Within r2SCAN on r2SCAN+rVV10 geometries, a surface W atom (bonded to 10 W, and to N of the adsorbate; 0.1 Å above the adsorbate-free surface's top heavy atom; one of 2 alike) beside the adsorbed product of the step SiH3(NiPr2) → SiH3* + NiPr2* on clean W(110) (adsorbed at a surface density of 0.88 × 10¹⁴ per cm²) (remark: the product may have lower forms) is found to have a W Bader charge (ground state) of 0.27 e and a Bader charge on W in the core-hole state, including the charge of the hole of -0.30 e.